formula	case	method	remark	electron-impact ionization rate coefficient (Maxwellian electrons, kT = 2 eV) [m³/s]	electron-impact ionization rate coefficient (Maxwellian electrons, kT = 3 eV) [m³/s]	electron-impact ionization rate coefficient (Maxwellian electrons, kT = 5 eV) [m³/s]	electron-impact ionization rate coefficient (Maxwellian electrons, kT = 10 eV) [m³/s]
gaseous GeCl2I2	name: dichlorodiiodogermane	binary-encounter-Bethe (BEB) theory on Hartree-Fock orbitals with an ωB97M-V threshold	not checked against measurements	5.5e-16	4.7e-15	3e-14	1.5e-13